Simulation summary

Task: estimate the r²SCAN+rVV10 result for K8As2O (P-1, #2).
Answer: nearest neighbours (K–O) 2.55 Å and nearest neighbours (K–As) 3.32 Å

Task: estimate the r²SCAN result for strontium tungstate (Cmc2_1, #36).
Answer: nearest neighbours (W–O) 1.78 Å and nearest neighbours (Sr–O) 2.51 Å

Task: estimate the r²SCAN result for InGeTaS5 (P-1, #2).
Answer: nearest neighbours (Ge–S) 2.21 Å, nearest neighbours (Ta–S) 2.32 Å and nearest neighbours (In–S) 2.83 Å

Q: What does r²SCAN give for K4Ni(N3)6·2H2O (P-1, #2)?
A: The nearest neighbours (O–H) is 0.97 Å, the nearest neighbours (N–N) is 1.16 Å, the nearest neighbours (Ni–N) is 2.09 Å, the nearest neighbours (K–N) is 2.71 Å and the nearest neighbours (K–O) is 2.77 Å.

Task: estimate the r²SCAN+U result for Mn3O5(OH) (Cm, #8).
Answer: nearest neighbours (O–H) 0.98 Å and nearest neighbours (Mn–O) 1.83 Å

Q: What does r²SCAN+rVV10 give for K2HfSb2O6 (P-3m1)?
A: The nearest neighbours (Sb–O) is 1.93 Å, the nearest neighbours (Hf–O) is 2.07 Å and the nearest neighbours (K–O) is 2.83 Å.

Task: estimate the r²SCAN+rVV10 result for C12H8Cl2N2O4S (P-1, #2).
Answer: nearest neighbours (H–N) 1.02 Å, nearest neighbours (C–H) 1.08 Å, nearest neighbours (O–N) 1.22 Å, nearest neighbours (C–C) 1.38 Å, nearest neighbours (O–S) 1.43 Å and nearest neighbours (C–Cl) 1.73 Å

Q: What does r²SCAN+U give for CrTiO4 (P2/c, #13)?
A: The nearest neighbours (Cr–O) is 1.85 Å and the nearest neighbours (Ti–O) is 1.89 Å.

Task: estimate the r²SCAN result for Y2MgIr3Ge4 (P-4m2, #115).
Answer: nearest neighbours (Ir–Ge) 2.41 Å, nearest neighbours (Mg–Ge) 2.59 Å and nearest neighbours (Y–Ir) 3.19 Å

Task: estimate the r²SCAN result for ScVRu2 (P4/mmm, #123).
Answer: nearest neighbours (V–Ru) 2.60 Å and nearest neighbours (Sc–Ru) 2.76 Å

Task: estimate the r²SCAN result for CsK2 (P63/mmc).
Answer: nearest neighbours (K–K) 4.55 Å and nearest neighbours (Cs–K) 5.40 Å

Q: What does r²SCAN+rVV10 give for Rb3PaPu3S8 (R-3m)?
A: The nearest neighbours (Pa–S) is 2.73 Å, the nearest neighbours (Pu–S) is 2.80 Å and the nearest neighbours (Rb–S) is 3.34 Å.

Q: What does r²SCAN+U give for Ac3Cu2MnO9 (P-3m1, #164)?
A: The nearest neighbours (Mn–O) is 1.90 Å, the nearest neighbours (Cu–O) is 1.96 Å and the nearest neighbours (Ac–O) is 2.76 Å.

Q: What does r²SCAN give for MoRu3 (Pmmn, #59)?
A: The nearest neighbours (Mo–Ru) is 2.67 Å and the nearest neighbours (Ru–Ru) is 2.67 Å.

Q: What does r²SCAN give for HP-rubidium triborate?
A: The nearest neighbours (B–O) is 1.37 Å and the nearest neighbours (Rb–O) is 2.74 Å.

Task: estimate the r²SCAN result for CoSbS2 (R-3m, #166).
Answer: nearest neighbours (Co–S) 2.25 Å and nearest neighbours (Sb–S) 2.73 Å

Task: estimate the r²SCAN result for Cu2CdSiSe3S (Cm).
Answer: nearest neighbours (Si–S) 2.16 Å, nearest neighbours (Cu–S) 2.27 Å, nearest neighbours (Si–Se) 2.30 Å and nearest neighbours (Cd–S) 2.58 Å

Q: What does r²SCAN give for NaLi2Ba3H9 (P-3m1, #164)?
A: The nearest neighbours (Li–H) is 1.93 Å, the nearest neighbours (Na–H) is 2.15 Å and the nearest neighbours (Ba–H) is 2.84 Å.

Q: What does r²SCAN+U give for Cu2NiIrO6 (R3, #146)?
A: The nearest neighbours (Ir–O) is 1.95 Å, the nearest neighbours (Cu–O) is 1.97 Å and the nearest neighbours (Ni–O) is 1.99 Å.

Task: estimate the r²SCAN+U result for CsNp2F8 (C2/m).
Answer: nearest neighbours (Np–F) 2.33 Å and nearest neighbours (Cs–F) 3.01 Å

Task: estimate the r²SCAN result for ZrCoBC (P4/nmm, #129).
Answer: nearest neighbours (B–C) 1.56 Å, nearest neighbours (Co–B) 2.02 Å and nearest neighbours (Zr–C) 2.22 Å

Q: What does r²SCAN+rVV10 give for Cs2RhBr2F4 (I4/mmm)?
A: The nearest neighbours (Rh–F) is 1.92 Å, the nearest neighbours (Rh–Br) is 2.48 Å and the nearest neighbours (Cs–F) is 3.31 Å.

Task: estimate the r²SCAN result for DyTiO3Cl (C2/m, #12).
Answer: nearest neighbours (Ti–O) 1.84 Å, nearest neighbours (Dy–O) 2.16 Å and nearest neighbours (Dy–Cl) 2.83 Å

Q: What does r²SCAN+rVV10 give for FrTl2NbS4 (I-42m, #121)?
A: The nearest neighbours (Nb–S) is 2.29 Å, the nearest neighbours (Tl–S) is 3.11 Å and the nearest neighbours (Fr–S) is 3.53 Å.

Task: estimate the r²SCAN result for GdY3Ni4 (Pm).
Answer: nearest neighbours (Ni–Ni) 2.48 Å, nearest neighbours (Gd–Ni) 2.86 Å and nearest neighbours (Y–Ni) 2.86 Å

Q: What does r²SCAN give for ZrMoP (Pnma, #62)?
A: The nearest neighbours (Mo–P) is 2.47 Å and the nearest neighbours (Zr–P) is 2.70 Å.

Q: What does r²SCAN give for Sr2CaCu3O6 (P4/mmm, #123)?
A: The nearest neighbours (Cu–O) is 1.78 Å, the nearest neighbours (Ca–O) is 2.44 Å and the nearest neighbours (Sr–O) is 2.66 Å.

Task: estimate the r²SCAN result for Fe6Ni5Pt (Cmmm, #65).
Answer: nearest neighbours (Ni–Ni) 2.48 Å, nearest neighbours (Fe–Ni) 2.49 Å and nearest neighbours (Ni–Pt) 2.58 Å

Q: What does r²SCAN give for Gd4VO4Se4 (C2/m, #12)?
A: The nearest neighbours (V–O) is 1.83 Å, the nearest neighbours (Gd–O) is 2.25 Å, the nearest neighbours (V–Se) is 2.62 Å and the nearest neighbours (Gd–Se) is 3.00 Å.

Task: estimate the r²SCAN result for RbCuMnS3 (P21/m).
Answer: nearest neighbours (Cu–S) 2.27 Å, nearest neighbours (Mn–S) 2.38 Å and nearest neighbours (Rb–S) 3.33 Å

Q: What does r²SCAN give for K2Be5As4 (Cmcm, #63)?
A: The nearest neighbours (Be–As) is 2.30 Å and the nearest neighbours (K–Be) is 3.17 Å.

Task: estimate the r²SCAN+rVV10 result for La6SbAs2P3 (C2/m, #12).
Answer: nearest neighbours (La–P) 2.99 Å, nearest neighbours (La–As) 3.08 Å and nearest neighbours (La–Sb) 3.18 Å